DFT results

Calculations on an As_Si-B_Si pair in alpha-quartz silicon(IV) oxide (No. 154) (charge -1, spin 1/2, about C1 symmetry, nucleus: O with 1 Si at 1.61 Å and 1 As at 1.75 Å, 1.75 Å from the atom with the most spin) with HSE06 hybrid DFT (remark: this charge is never the stable one) yield a l = 1 component of the spin population in the atom's PAW sphere of 0.031 electrons.